DFT results

Ca₆RuPd₂ (No. 189), (0001) facet
functional: r²SCAN
surface energy: 0.7 J/m2

Ac₃Os₄Ge₁₃ (No. 119)
functional: r²SCAN
volume: 20 Å³/atom

HgMn6O13 (P-1)
functional: r2SCAN+U
density: 4.97 g/cm³
energy above competing phases: 39 meV/atom

KSr7Ir4Ta4O24 (P-1)
functional: r²SCAN
formation energy: -2.6 eV/atom